Computed values

[r²SCAN] osmium monosilicide [Pm3̄m], freestanding (111) thin film (t = 0.76 nm), 9 atomic planes, top and bottom surfaces terminated by silicon: relaxed interlayer distance between layers 1 and 2 from the top = 0.849 Å, relaxed interlayer distance between layers 2 and 3 from the top = 0.643 Å, relaxed interlayer distance between layers 3 and 4 from the top = 1.002 Å